Simulation summary

Ba2SrO3 (barium strontium oxide) (Cmcm, no. 63), at 3 gigapascals / HSE06 / theoretical band gap: 4.0 eV
BaPbC4N4S4 (C2) / N12-SX / theoretical band gap: 4.0 eV
PbCd3Se3S (Cm) / DSH / theoretical band gap: 2.4 eV
Mg2VO3 (C2/m) / HSE06 / theoretical band gap: 2.8 eV